Simulation summary

## gaseous CoMe(CO), name: carbonyl(methyl)cobalt
binary-encounter-Bethe (BEB) theory on Hartree-Fock orbitals with an ωB97M-V threshold results
remark: not checked against measurements
total ionization cross section at an incident electron energy of 500 eV: 5.07 Å²
total ionization cross section at an incident electron energy of 1000 eV: 3.22 Å²